Calculations on a neutral Ti vacancy (site 1 of 5) in Ti5CrC2N4 (P1) (24-atom cell, from the pure elements) with PET-OMat-S (machine-learned potential) yield a formation enthalpy of 4.94 eV.
With PBEsol, we obtain for the (110) face of Au4Ag3Al (#123) (8.4 Å slab) a surface energy of 1.09 J m-2.
Calculations on TiTaCo6 (Pmm2) with r2SCAN (remark: doubtful) yield an atomic volume of 12.1 Å³ per atom.
Calculations on VPd12 (Im-3) with rev-vdW-DF2 yield an average DOS within approximately ±0.4 eV of the Fermi level of 1.266 states/eV per atom.
With HSE06, we obtain for V_{C}[0] in RbAg3CdC6N6 (#149) (34-site supercell, all Δμ = 0 relative to the elemental phases) (remark: doubtful: it includes the strain energy of another functional's geometry) a formation enthalpy of 3.19 eV.
Calculations on the (010) surface of MgCd2Te3 (Cc) (6.9 Å film) with r2SCAN yield a surface energy of 0.34 J m-2.
With PET-OMAD-S+D3(BJ) (machine-learned potential), we obtain for Se_{As} in Ga2AlPAs2 (#8) (substituted fraction x = 1/10) an energy of substitution of -0.43 eV.
With HSE06, we obtain for the (001) face of NaFeGe2O6 pyroxene (10.5 Å slab) (remark: not the ground state) a VBM depth below vacuum of 7.29 eV.
Calculations on K2TlVSe4 (#121) with BEEF-vdW (remark: doubtful: it includes the strain energy of another functional's geometry) yield an enthalpy of formation of -0.91 eV atom⁻¹.
Calculations on IrIn2 (#225) with PET-MAD-S 1.6 (machine-learned potential) yield a K_0 of 117 GPa.
Calculations on Na substituting for Ga in D019 Fe3Ga (P63/mmc) (1 in 6) with PBEsol yield an average DOS within approximately ±0.4 eV of the Fermi level of 0.859 states/eV per atom, a spin polarization near the Fermi level of -10.40 %, a net spin magnetisation per cell of 40 μB and a maximum site-projected spin moment of 2.302 μB.
With HSE06, we obtain for Na3Sn2F6Cl (#167) (remark: doubtful: it includes the strain energy of another functional's geometry) an enthalpy of formation of -2.44 eV atom⁻¹.
With PBEsol, we obtain for the (10-10) surface of AuGa (P63/mmc) (10.0 Å film) an average DOS within approximately ±0.2 eV of the Fermi level of 0.430 states/eV per atom.
With HSE06, we obtain for Sr2Ca3IrPd (#2) (remark: doubtful: it includes the strain energy of another functional's geometry) a formation energy referenced to the C2/m phases of Sr2Ca3Ir2 and Sr2Ca3Pd2 of -12.65 meV/atom.
Calculations on the (100) face of Pd8Au2Te (#12) (20.6 Å slab) with r2SCAN+SOC yield an electron work function of 5.09 eV.
Calculations on Al3PAs2 (#5) with MACE-MPA-0 (machine-learned potential) yield an enthalpy of formation of -0.53 eV atom⁻¹.
With SevenNet-l3i5 (machine-learned potential), we obtain for V_{Ga}[0] (site 3 of 3) in Ga3AlN4 (#160) (32-site supercell, all Δμ = 0 relative to the elemental phases) a formation enthalpy of 7.19 eV.
Calculations on Rh5NiAl4 (#123) with PBEsol (remark: without LO-TO splitting) yield a highest Γ-point phonon frequency of 403 cm^-1.
Calculations on TaRhZn2 (#35) with vdW-DF-cx yield an average DOS within approximately ±0.4 eV of the Fermi level of 0.465 states/eV per atom.
With HSE12s, we obtain for InAl4As3Sb2 (#44) a computed smallest valence-to-conduction band gap at the same k-point of 1.567 eV.
With PBEsol, we obtain for the (100) surface of BaCuSF (P4/nmm) (16.1 Å film) a surface energy of 0.49 J m-2.
With HSE06, we obtain for the (110) face of V4CrMn3 (#123) (8.0 Å slab) an electron work function of 4.99 eV.
With vdW-DF-cx, we obtain for In2Ga4Te3S3 (Cm) an electron effective mass m* of 0.25 mₑ.
Calculations on V_{O}[0] (site 2 of 3) in NaSrTa2O6 (#65) (30-atom host supercell) with PBEsol yield an average DOS within approximately ±0.4 eV of the Fermi level of 0.229 states/eV per atom.